First-principles data

Q: What does PBEsol give for the (101) surface of Ti5Si4 [P41212]?
A: The work function is 4.60 eV.

Task: estimate the r²SCAN result for the (110) surface plane of HfAu2 [I4/mmm, #139].
Answer: work function 4.50 eV

Q: What does r2SCAN+rVV10 give for the (110) surface plane of perovskite-type LuRh3B?
A: The work function is 4.23 eV.

Q: What does r²SCAN give for the (201) surface plane of YCu4Al [Cmmm, #65]?
A: The work function is 3.97 eV.

Q: What does r²SCAN give for the (301) surface of ScPd4Au4 [I4/mmm]?
A: The work function is 4.82 eV.

Q: What does r²SCAN give for the (1-10) surface plane of ordered NiGe0.125Si0.875 [P-1, #2] (spin polarization neglected)?
A: The work function is 4.57 eV.

Task: estimate the r²SCAN result for the (10-2) surface of Pt5Se4 [P21/c].
Answer: work function 5.24 eV

Q: What does r²SCAN give for the (20-1) surface plane of Ti3V3Ge5 [C2/m, #12]?
A: The work function is 4.92 eV.

Task: estimate the r²SCAN result for the (01-12) surface plane of Ir3InGa2 [P-3m1, #164].
Answer: work function 4.91 eV

Task: estimate the r²SCAN result for the (10-17) surface plane of LaNi2Si [R-3m, #166] (spin polarization neglected).
Answer: work function 3.12 eV

Q: What does r2SCAN+rVV10 give for the (105) surface of Sc5SbSe4 [Immm]?
A: The work function is 3.37 eV.

Q: What does r²SCAN give for the (012) surface plane of PaZrCo [Fddd, #70] (spin polarization neglected)?
A: The work function is 3.44 eV.

Q: What does r2SCAN+rVV10 give for the (11-22) surface plane of Th2ReAl3 [P63/mmc, #194]?
A: The work function is 3.69 eV.

Q: What does r²SCAN give for the (110) surface of Nb3Al2C [P4132]?
A: The work function is 4.06 eV.

Task: estimate the r²SCAN result for the (211) surface plane of FeNi8 [I4/mmm, #139].
Answer: work function 4.41 eV

Task: estimate the r²SCAN result for the (101) surface plane of Co6AlSi [P4/mmm, #123].
Answer: work function 4.64 eV

Task: estimate the r²SCAN result for the (01-15) surface plane of Ti8C2N3 [R-3m, #166].
Answer: work function 3.41 eV

Task: estimate the r²SCAN result for the (11-28) surface of Sc2BiSe [P63/mmc].
Answer: work function 3.51 eV

Q: What does r²SCAN give for the (10-14) surface of Hf3Zr9O4 [R32]?
A: The work function is 3.43 eV.

Q: What does r²SCAN give for the (11-21) surface of SrPd3Zn2 [P6/mmm]?
A: The work function is 3.74 eV.

Task: estimate the r²SCAN result for the (012) surface plane of RaSrAuSi3 [Fmmm, #69].
Answer: work function 3.04 eV

Task: estimate the r2SCAN+rVV10 result for the (110) surface plane of CeRu2CP [Cmcm, #63].
Answer: work function 2.10 eV

Q: What does r²SCAN give for the (102) surface plane of NbIr [Pmma, #51]?
A: The work function is 4.29 eV.

Task: estimate the r²SCAN result for the (001) surface plane of V2Sb [Pmmn, #59].
Answer: work function 3.70 eV

Task: estimate the r2SCAN+rVV10 result for the (10-11) surface plane of Y5Ge3 [P63/mcm, #193].
Answer: work function 3.15 eV

Q: What does r²SCAN give for the (010) surface plane of Zr2Cu2Si3 [Cmcm, #63]?
A: The work function is 4.43 eV.

Task: estimate the r²SCAN result for the (110) surface plane of BaAuGa [P213, #198].
Answer: work function 2.33 eV

Q: What does r²SCAN give for the (110) surface plane of Sr2IrO4 (distrontium iridium tetroxide) [I4/mmm, #139]?
A: The work function is 4.37 eV.

Task: estimate the r²SCAN result for the (001) surface plane of Sc5SiSe5 [C2/m, #12].
Answer: work function 4.39 eV

Q: What does r²SCAN give for the (51-1) surface plane of Au8Zn2Sb [C2/m, #12]?
A: The work function is 4.97 eV.

Task: estimate the r²SCAN result for the (01-12) surface plane of ScTi2N2 [P-3m1, #164].
Answer: work function 3.08 eV

Q: What does r²SCAN give for the (310) surface of Mn2Ga5 [P4/mbm]?
A: The work function is 4.36 eV.